When Ge2PN3 in P2_1 is calculated with DFT (PBEsol), the β of the conventional cell is 91.02 ° and the mean distance from N to its nearest neighbour is 1.522 Å. We ran r2SCAN+SOC on TaZn2 in I4/mmm and found that its volume is 15.0 Å³/atom. We ran SevenNet-l3i5 (machine-learned potential) on Ba2Bi2O7 in Imma (remark: without LO-TO splitting) and found that its top optical phonon is 584 cm-1. When CuHg2InTe4 in Cm (+2.4% biaxial strain in the (010) plane) is calculated with MACE-MPA-0 (machine-learned potential), the lowest optical phonon at the zone centre (negative if imaginary) is 20.80 cm⁻¹. When Sb4Se3 in R-3m (at 3 GPa) is calculated with DFT-LDA, the lowest optical phonon at the zone centre (negative if imaginary) is 47.35 cm⁻¹. We ran r2SCAN meta-GGA on BaMg2AgAl in I4mm and found that its density is 3.932 g/cm³, its mean distance to the nearest neighbour is 2.934 Å, its lattice constant a is 4.876 Å, its lattice constant c is 11.40 Å and its mean distance from the Al site to its 5 nearest neighbours is 2.825 Å. We ran r2SCAN meta-GGA on Ce2N2Te in P-3m1 and found that its hole mass (harmonic mean over directions) is 0.936 m_e. When Hg2Zn3S4Se in R3m is calculated with r2SCAN+D4, the energy of formation is -0.66 eV/atom.